According to DFT (r2SCAN), Tl4NiPtBr8 (space group I4/mmm, No. 139) has a Tl2PtBr4–Tl2NiBr4 mixing energy (P4/mmm endmembers as reference) of -0.811 meV per atom.